Calculated properties

Mg₂Cd₂Se₃Te in C2, no. 5; PBEsol; bulk modulus 47 GPa
TiCu2Al5 in I4/mmm; MACE-MPA-0 (machine-learned potential); bulk modulus 120 GPa
Zr₆MoCu in Pmmm, no. 47; PBEsol; bulk modulus 113 GPa
Pb₂AlNbO₆ in Fm3̄m, no. 225; HSE06; bulk modulus 189 GPa
KCaClBr2 in Cmcm; PBEsol; bulk modulus 22 GPa
Fe₄CoZn₅ in P4/mmm, no. 123; SevenNet-l3i5 (machine-learned potential); bulk modulus 157 GPa
MgMnIrPt in F-43m; r²SCAN (remark: not the ground state); bulk modulus 167 GPa
Ca₃La₆BC₂Pb₃ in C2/m, no. 12; MACE-MPA-0 (machine-learned potential); bulk modulus 56 GPa
SrPbMgH₆ in P3m1, no. 156, fixed BaSrMgH₆ cell; r²SCAN; bulk modulus 23 GPa
MnAl₆Si₂ in P6̄2m, no. 189; r²SCAN; bulk modulus 104 GPa
In₂S₂Te in Immm, no. 71; SevenNet-l3i5 (machine-learned potential); bulk modulus 34 GPa
Sc₄Ag₂PdAl in R3̄m, no. 166; r²SCAN; bulk modulus 94 GPa